According to SevenNet-0 (machine-learned potential), La2RuCoO6 [Fm-3m] has a volume of 12.4 Å³/atom. At the HSE06@PBE level, BaO6SrZr2 [P4/mmm] (uniaxially strained by +1.6% along [100]) shows a calculated smallest direct gap of 5.395 eV. At the LDA level, CuPt [P4mm] (uniaxially strained by -4.5% along [100]) shows a lattice constant c of 10.92 Å, a density of 16.73 g/cm³, a mean distance to the nearest neighbour of 2.556 Å, a shortest distance from Cu to its first shell of neighbours of 2.463 Å, a longest distance from Cu to its first shell of neighbours of 2.710 Å and a mean transverse strain of 1.904 %. Experimentally, unstrained CuPt (rhombohedral mineral, R-3m) has a density of 15.63 g/cm³ (calculated from X-ray cell). At the HSE03 level, a sheet of tin disulfide shows an electron affinity of 5.10 eV.